First-principles data

* SnZnCa [No. 186], In_{Sn} defect, 1-in-8 replacement: r2SCAN density of electronic states g(E) within roughly 0.4 eV on either side of the Fermi level 0.145 states/eV per atom
* PbAt2 [No. 186]: rVV10 formation energy from the elements -0.7 eV atom⁻¹
* GaAlB2P4 [Cm], (010) surface, 7.0 Å film: optB88-vdW CBM depth below vacuum 4.8 eV
* SbVO4 [No. 109], neutral vanadium antisite on the antimony site, cell size N_atoms = 24: r2SCAN+D3(BJ)-ATM theoretical E_gap (HOMO-LUMO) 0.000 eV
* Mg4Pd2Ag3 [P-3m1]: PBEsol formation energy from the elements -0.4 eV atom⁻¹
* MoK2Cl4Br2 [No. 12]: PBEsol net spin moment 0.2 μB/atom
* AlWTi2(110) [No. 225], 8.9 Å thin film: PBEsol (remark: doubtful: the average over energy may be far from the value at the Fermi level itself, and can even change the other way) density of electronic states g(E) within roughly 0.2 eV on either side of the Fermi level 1.009 states/eV per atom
* beta-ZnCePO, neutral Va_{P} defect, cell size N_atoms = 32: PBEsol average displacement of first-nearest-neighbor atoms away from the defect site -0.196 Å, largest displacement magnitude among host-lattice atoms 0.238 Å
* Zr3Fe2Au, (101) film, about 9 Å thick (on the ordered crystal's own axes), with Mn for the outermost Fe: PBEsol vacuum work function 3.8 eV
* Mg2Cd3STe4 [R3m], (11-20) surface, 8.9 Å film: LDA theoretical Eg^dir 1.671 eV
* TiRh5Ga4 [P4/mmm], (110) surface, 6.2 Å film: PBEsol vacuum work function 4.7 eV
* ScHfN2 [P63/mmc], C substituting for N, 1 in 16: TM density of electronic states g(E) within roughly 0.4 eV on either side of the Fermi level 0.257 states/eV per atom